First-principles data

[r2SCAN] LiNbO3 (LN) (space group R3c, no. 161), (10-11) slab, LiNbO3-type, stepped cut, 16.9 Å slab, 5.50 × 9.11 Å cell with a 94° angle, one face, O 0.91 Å deeper than the outermost atom (remark: may depend on the slab's thickness; the slab may have begun to change phase, so it may depend on the thickness): net Bader charge = -1.25 e, shortest O-Nb interatomic distance = 1.89 Å
[LC-ωPBE-D3(BJ)/SMD//B3LYP-D4] H3PO4 attack on an In(OH)2(H2O)-NH2 cluster representing InN with In–N bond rupture in aqueous medium, with 3 extra explicit water molecules and 1 M etchant, route where the new group first attaches to the metal (remark: this method missed its lab check; includes the metal's uptake of water; the metal may hold too few waters): reactant-complex free energy at 25 °C, referenced to the free reactants = -55.1 kJ mol⁻¹, free-energy difference at 25 °C (first intermediate, with the bond intact and a non-water entering group attached to the metal, minus separated reactants) = -70.2 kJ mol⁻¹, Gibbs free energy of TS2 (In–O bond formation) relative to the separated reactants at 25 °C = -49.9 kJ mol⁻¹, Gibbs energy of the 2nd intermediate with respect to the infinitely separated reactants at 25 °C (bond retained, new group other than water coordinated to the metal) = -64.2 kJ mol⁻¹, G_rel of the 3rd TS (In-N bond-breaking step, T = 25 °C, zero at isolated reactants) = -10.9 kJ mol⁻¹
[optB86b-vdW] single GaS sheet placed on a single polar sheet of CuGaP2Se6, GaS(√3×√3)/polar layer(1×1), interlayer twist 30°, polar layer strained to commensurability, its Cu side at the interface, its dipole toward the interface (remark: not checked against measurements; the polarity is only the starting one, as the polar layer doesn't keep both): vacuum-aligned VBM (upper-side vacuum) = -5.145 eV, CBM vs. vacuum (top surface) = -4.581 eV
[r2SCAN] gallium zinc oxide (amorphous, 2 Ga per 1 Zn), Ga atom (bonded to 5 O; to 4 O without the defect; 2.43 Å from the defect) at interstitial H (charge +1; as a hydroxyl; nearest metals Ga at 2.4 Å, Zn at 2.5 Å, Zn at 2.6 Å, Ga at 2.7 Å and Ga at 3.0 Å) (remark: not checked against measurements; a learned potential made the glass; includes a lasting rearrangement of the glass; without the cell's charged background, about 0.2 eV higher per unit of positive charge; with the core hole its sign may differ): Ga 1s XPS binding energy shift (initial-state approximation) referenced to the mean of all Ga sites in the defect-free film = -0.34 eV, initial-state chemical shift of the Ga 1s XPS binding energy from the same atom's defect-free value = -0.28 eV
[RPBE] diffusion of the interstitial H along the Σ11 (113)[1-10] symmetric tilt grain boundary in L12 Al3Sc (remark: not checked against measurements): energy change on moving the defect from bulk Al3Sc to the boundary (negative if energetically favourable) = -0.73 eV
[DD-PBE0] vacant O site in amorphous In–Y oxide (In:Y = 5:1), averaged over sites (remark: a learned potential made the glass; leaves out levels buried in the valence band, so may be too shallow; some of its traps are shallow in r2SCAN, and may ionise in a larger cell): occupied Kohn-Sham defect level with respect to the conduction band edge, charge 0 = -1.58 eV
[r2SCAN] (-111) surface of monoclinic HfO2, originally clean, then Br-substituted (O replaced by 2 Br, 5.3 per nm²), recoil ejection of HfBr2 from the surface, kick away from the surface along its normal, on HfBr2 as a whole, 3 Hf-Br and 1 Hf-O anchoring bonds, Hf 2.07 Å below the topmost atom, 1.31 nm² cell, 0 K: mean Bader charge ⟨q_O⟩ of its bonding partners before the recoil = -1.20 e
[HISS] interstitial O in amorphous In-Ga-Zn oxide (In:Ga:Zn = 1:3:6), at a site where it rests at charge 0 as a peroxide ion, with O bonded to Zn at 1.92 Å, Zn at 1.95 Å, Zn at 2.24 Å, and O bonded to Zn at 1.98 Å, Zn at 2.10 Å (remark: a learned potential made the glass; not checked against measurements, and a related check on crystals missed; one site in one model; includes a lasting rearrangement of the glass): transition level ε(0/2−) measured down from the CBM = 1.82 eV, transition level ε(0/2−) measured from the VBM = 1.95 eV
[TASK] Si vacancy near the interface of pseudomorphic Si on Si0.75Ge0.25(001), 7.4 Å into the Si from interface 1, at a site bonded to 4 Si (remark: one site in one model; one charge is only metastable; the same calculation in HSE06 missed its lab check): (+2/+1) charge transition level above the VBM of Si0.75Ge0.25 = -0.29 eV, (+1/0) charge transition level above the VBM of Si0.75Ge0.25 = -0.23 eV
[r2SCAN+rVV10//rev-vdW-DF2] Br adatom on Br-precovered (7.4 per nm²), Si-terminated Mo3Si(110), cell cross-section 1.35 nm^2 (remark: the same calculation in rev-vdW-DF2 missed its lab check on clean surfaces): adsorbate binding energy (negative = attractive) = -1.94 eV, ΔE_ads relative to the clean surface (positive = weaker adsorption) = 1.02 eV
[PBEsol ΔSCF on r2SCAN+rVV10 geometries] bare W(110), C atom (bonded to H, 2 C and Ru, and to W of the surface) of intact adsorbed (2,4-dimethylpentadienyl)(ethylcyclopentadienyl)ruthenium, coverage 0.88 per nm² (remark: its lab check passed, but had no case like this; partly dissociated, with a bond stretched by over 18%): C 1s BE (vs. EF, one-point calibration to experiment) = 284.94 eV
[PBE0-D3(BJ)//ωB97X-D3(BJ)] dissociative electron attachment to gas-phase WCl5(NiPr2) yielding Cl⁻ and WCl4(NiPr2) (remark: not checked against measurements): thermodynamic threshold (T = 0 K) = -1.63 eV
[r2SCAN + one-dimensional multiphonon theory with HSE06 coupling] InP (indium(III) phosphide), Cr-for-In substitution, M_tot = 2 μ_B at q = +1, M_tot = 3 μ_B at q = 0 (remark: may be a broken-symmetry spin state; such values missed their lab check badly, and real capture can be far faster): direct multiphonon hole capture cross-section at 300 K, charge state 0 = 1.6e-14 cm²
[r2SCAN+rVV10//rev-vdW-DF2] H2O on Ru(0001) precovered with C10H14 (p-cymene) at 0.6 per nm², 1.59 nm² cell, cymene: p-cymene (remark: the same calculation in rev-vdW-DF2 missed its lab check on clean surfaces; the clean surface's cell may differ in width): ΔE_ads relative to the clean surface (positive = weaker adsorption) = 0.07 eV
[r2SCAN] (1 0 0)-oriented AuCu3 surface (space group Pm-3m, no. 221), L12 structure, 18.7 Å slab, relaxed in the 1×1 cell, cut between atomic planes 1.87 Å apart, with Cu outermost on one side and Cu and Au on the other, on the side cut with Cu and Au outermost, for the outermost Au atom: out-of-plane displacement Δz from the bulk site (positive outward) = 0.00 Å, lateral atomic relaxation from the bulk-truncated position = 0.00 Å, net Bader charge = -0.46 e, shortest Au-Cu interatomic distance = 2.637 Å
[harmonic transition-state theory on rev-vdW-DF2] Si2H6* + Cl* -> SiH3SiH2* + HCl* on Co/Si-terminated CoSi2 (110) (remark: this method missed its lab check on barriers; a bond is so stretched that an adsorbate may be little more than its pieces; only an estimate, as no saddle converged; a reactant or product has no intact minimum): base-10 logarithm of the per-site reverse rate constant in s⁻¹ at 300 °C and unit coverages = -0.7
[G0W0@ωB97X-D3(BJ)//ωB97X-D3(BJ)] gaseous BCl3(NCMe), name: (acetonitrile)trichloroboron: binding energy of the occupied level numbered 1 from the HOMO, degenerate sets counted once = 10.3 eV, binding energy of the occupied level numbered 2 from the HOMO, degenerate sets counted once = 10.7 eV, binding energy of the occupied level numbered 3 from the HOMO, degenerate sets counted once = 11.3 eV, binding energy of the occupied level numbered 4 from the HOMO, degenerate sets counted once = 11.4 eV, binding energy of the occupied level numbered 5 from the HOMO, degenerate sets counted once = 13.5 eV, binding energy of the occupied level numbered 6 from the HOMO, degenerate sets counted once = 15.3 eV
[r2SCAN] amorphous InGaZnO_x (In/Ga/Zn molar ratio 10/1/1), Zn atom (bonded to 4 O at 1.91 to 2.10 Å), quenched, defect-free, sample ID 7 (remark: such values missed their lab check; a learned potential made the glass): ⁶⁷Zn quadrupolar coupling constant C_Q = 26.2 MHz, asymmetry ηQ of the quadrupole coupling tensor = 0.55
[rev-vdW-DF2] Ga adsorbed on free-standing single-layer 2H-MoTe2 (remark: not checked against measurements): formation energy in the neutral charge state (μ_Ga from bulk Ga) = 1.36 eV
[PBEsol] 2-atom Pt cluster on the Rh(111) surface, minimum-energy piled-up or vertical arrangement: closest Pt···Pt contact within the cluster = 2.30 Å, d_min to surface Rh = 2.49 Å, overall charge state of the cluster from Bader charge analysis = -0.27 e, net Hirshfeld spin moment of the cluster = 0.0 μB, E_adh (vs. isolated cluster at its as-adsorbed geometry, positive if bound) = 4.34 eV
[HSE06 ΔSCF on r2SCAN+rVV10 geometries] amorphous InGaZnO4 with 6.9 OH per nm², N atom (in C6H16HfN2; bonded to 2 C and Hf, and to Ga of the surface) of the adsorbed product of the step O-H* + O-Hf(NEtMe)3* → (O)2Hf(NEtMe)2* + HNEtMe (earlier: Hf(NEtMe)4 binds at O-H and loses NEtMe as HNEtMe), coverage 0.86 per nm² (remark: its lab check passed, but had no case like this; one small patch, and a learned potential made the glass; the surface is metastable, as it has a lower form; the product may have lower forms): N 1s BE (vs. E_vac of the adsorbate-free surface, one-point calibration to experiment) = 403.98 eV
[r2SCAN] indium gallium oxide (amorphous, 2 In per 1 Ga), nearest metal to an H on metal at an O vacancy holding one H (charge -1; with two electrons trapped on metals) (remark: such values missed their lab check, which had only other elements; a learned potential made the glass; most sites may ionize in a larger cell; some sites include a lasting rearrangement of the glass; most sites are probably less stable than at charge +1): 8-site mean of the magnitude of C_Q = eQV_zz/h for In-115 where the atom in question is In = 236 MHz, lower end of the range of ¹¹⁵In C_Q magnitudes at 8 indium sites = 77 MHz, ¹¹⁵In quadrupole coupling e²qQ/h (C_Q), largest magnitude among 8 sites occupied by In = 438 MHz, 1σ dispersion in the magnitude of C_Q (e²qQ/h) for ¹¹⁵In over 8 indium sites = 102 MHz
[PBEsol with a finer k-mesh on r2SCAN+rVV10 geometries] metal-ferroelectric-metal stack of (111)-oriented Pca2_1 Hf0.5Zr0.5O2 and Pt(111) electrodes at zero bias, 6 cation planes thick, ordered alloy, fcc Pt strained to fit the film, abrupt single-domain model, polarization counted from cubic fluorite, polarized from bottom to top, with one O vacancy just above cation plane 1 from the bottom (by its place in the cubic fluorite), on a site that is threefold in the bulk, one per 45 Å², neutral cell (remark: not checked against measurements; an electrode reconstructed; the vacancy moved to another sort of site, and these values are for that one; includes a slide or shear of the stack): E_f(vacancy) (vs. O2 at 0 K, uncorrected) = 2.35 eV
[HISS] an O dangling bond (backed by three Hf) with Cl in place of the O near the interface of amorphous HfO2 on monolayer WS2, 1.5 Å into the amorphous HfO2 from interface 2 (remark: one site in one model; shallow levels aren't counted): charge state stable throughout the bandgap of single-layer WS2 = 0.00 e
[binary-encounter-Bethe (BEB) theory on G0W0 levels//ωB97X-D3(BJ)] gaseous SiH2(OH), name: dihydrido(hydroxo)silicon (remark: not checked against measurements): total electron-impact ionization cross section at 10 eV = 0.189 Å², total electron-impact ionization cross section at 12 eV = 0.432 Å², total electron-impact ionization cross section at 15 eV = 1.08 Å², total electron-impact ionization cross section at 20 eV = 2.43 Å², total electron-impact ionization cross section at 30 eV = 4.36 Å², total electron-impact ionization cross section at 50 eV = 5.82 Å²
[HSE06] ordered Hf0.5Zr0.5O2 (space group Pc, no. 7), Cr-for-Hf substitution, M_tot = 3 μ_B at q = -1, M_tot = 4 μ_B at q = -2 (remark: the host also self-traps holes; such energies were too low in their lab check): photon energy of vertical emission on hole capture at charge -2, if radiative = 2.76 eV
[HSE06-D3(BJ)//r2SCAN+rVV10 with a ωB97M-V cluster correction] dimer-reconstructed (100) face of Si0.5Ge0.5 with OH bound to each dimer's silicon atom and H to its germanium partner, alternating sides along the row, etch step (*GeH)(*Si)2Si(OH) + HCl(g) → (*GeH)(*Si)2SiCl + H2O(g) (HCl replacing OH), reacting Si initially bonded to O (1.66 Å), Si (2.35 Å), Si (2.36 Å) and Ge (2.47 Å), breaking the 1.66 Å bond, cell area 1.22 nm² (remark: not checked against measurements; one random arrangement of the alloy): E_ads of the reactant (negative if bound) = -0.41 eV, relative energy of the separated products (separated reactants = 0) = -0.26 eV, relative energy of the adsorbed product state (separated reactants = 0) = -0.64 eV, desorption energy of the gas-phase product = 0.38 eV
[PBEsol ΔSCF on r2SCAN+rVV10 geometries] pristine copper (110) substrate, O atom (in OH; bonded to H, and to 2 Cu of the surface) of the adsorbed product of the step H2O → OH* + H* (H2O dissociates at a bond to H), surface concentration Γ = 0.93 nm⁻² (remark: not checked against measurements; the product may have lower forms): XPS chemical shift of O 1s vs. O bonded to 2 H in H2O(g) (adsorbate-free surface work function added) = -4.77 eV
[r2SCAN] indium gallium oxide (amorphous, 3 In per 1 Ga), O atom (bonded to 3 In and 1 Ga at 1.97 to 2.34 Å), quenched, defect-free, sample ID 8 (remark: such values missed their lab check; a learned potential made the glass; the sign means little, as η is near 1): ¹⁷O quadrupolar coupling constant C_Q = 2.03 MHz, asymmetry ηQ of the quadrupole coupling tensor = 0.98
[r2SCAN] amorphous InGaZnO_x (In/Ga/Zn molar ratio 5/1/3), O atom (bonded to 1 In and 2 Zn; 3.85 Å from the defect) at an O vacancy holding two H (charge +2; as one H on metal and a hydroxyl; the missing O was bonded to 2 In, 1 Ga and 1 Zn; nearest metals In at 2.2 Å, Zn at 2.2 Å, In at 2.3 Å, Ga at 2.3 Å and In at 3.4 Å) (remark: such values missed their lab check; a learned potential made the glass; the sign means little, as η is near 1): ¹⁷O quadrupolar coupling constant C_Q = -2.90 MHz, asymmetry ηQ of the quadrupole coupling tensor = 0.90
[r2SCAN] RuSi (space group Pm-3m), Sn on Si's site: Sn Bader charge = 0.87 e, Sn magnetic moment = 0 μB, V_rel = 8.8 Å³, shortest Sn-Ru interatomic distance = 2.61 Å, shortest Sn-Si interatomic distance = 2.96 Å
[r2SCAN] interstitial O near the interface of amorphous La2O3 on amorphous SiO2, 4.4 Å into the amorphous La2O3 from interface 1, bonded to 2 La + 1 Si at charge +2, bonded to 2 La + 1 Si at charge -2, Fermi level at the VBM of amorphous La2O3, against O2 molecules (remark: one site in one model; the defect moves or rebonds away from this site; its depth differs with its charge; not checked against measurements): formation energy (q = +2) = -1.48 eV